{"formula": "orthorhombic AsBiO₄Y₄", "sg": "Cmmm, no. 65", "xc": "HSE06 hybrid DFT", "remark": "doubtful: the cell and its end members may not have kept one structure", "energy of mixing ΔE_mix (reference states: Y₂BiO₂ and Y₂AsO₂, both in space group I4/mmm) [meV per atom]": 10.56}